We ran r²SCAN+rVV10 on scandium chloride (ScCl3) in R-3 (under biaxial strain of +4.5% in the (0001) plane) and found that its lowest ω_opt(Γ) (< 0 if imaginary) is 76.98 cm⁻¹. We ran PET-MAD-S 1.6 (machine-learned potential) on a nanosheet of ordered W0.5Mo0.5Se2 (uniaxial strain εyy = +0.75%, y in-plane and ⊥ shortest lattice vector) and found that its lowest ω_opt(Γ) (< 0 if imaginary) is 101.1 cm⁻¹. We ran PET-OMAD-S+D3(BJ) (machine-learned potential) on ordered AlTe0.5Se0.5 in R3m and found that its lowest ω_opt(Γ) (< 0 if imaginary) is 22.99 cm⁻¹. We ran PBEsol on CsICl2 in R-3m (sheared by +3% between the [0001] and [1-100] axes) and found that its lowest ω_opt(Γ) (< 0 if imaginary) is 41.52 cm⁻¹. When K6CO in P-6m2 is calculated with MACE-MPA-0 (machine-learned potential), the lowest ω_opt(Γ) (< 0 if imaginary) is -154.7 cm⁻¹. When ordered Cd0.8Zn0.2O in R-3m is calculated with SevenNet-l3i5 (machine-learned potential), the lowest ω_opt(Γ) (< 0 if imaginary) is 52.21 cm⁻¹. We ran PBEsol on the Ag-In compound AgIn in P-6m2 (under biaxial strain of +4.5% in the (0001) plane) and found that its lowest ω_opt(Γ) (< 0 if imaginary) is 81.49 cm⁻¹. We ran PET-OMat-S (machine-learned potential) on strontium silver bismuth phosphide (SrAg2BiP) in I4mm and found that its lowest ω_opt(Γ) (< 0 if imaginary) is 59.05 cm⁻¹. When zinc oxide (ZnO) (under uniaxial strain of +1.6% in the [1-100] direction) is calculated with r²SCAN+D3(BJ)-ATM, the lowest ω_opt(Γ) (< 0 if imaginary) is 91.26 cm⁻¹. We ran PET-OMAD-S (machine-learned potential) on molybdenum tungsten oxide (MoWO5) in I4mm and found that its lowest ω_opt(Γ) (< 0 if imaginary) is -97.34 cm⁻¹. We ran PET-OMAD-S (machine-learned potential) on ordered Cd0.5Zn0.5S in P3m1 and found that its lowest ω_opt(Γ) (< 0 if imaginary) is 53.33 cm⁻¹. We ran MACE-MPA-0 (machine-learned potential) on scandium indium gallium oxide (Sc2InGaO6) in R3 and found that its lowest ω_opt(Γ) (< 0 if imaginary) is 150.5 cm⁻¹.